Calculated properties

When Na2MgGeTe4 (I-42m, tetragonal) is calculated with r2SCAN meta-GGA, the volume is 30.1 Å³/atom.
When AgAlGeTe4 (I-4, tetragonal) is calculated with HSE06 hybrid DFT, the calculated least direct gap is 1.73 eV.